Computed values

Crystal	Space group	Case	Method	Workfunction [eV]
Ir3Rh3Pt	R-3	(10-11) surface, 11.2 Å film	r2SCAN meta-GGA	4.8
La2FeCoCGe2(010)	Cm, no. 8	8.0 Å film	r2SCAN meta-GGA	3.8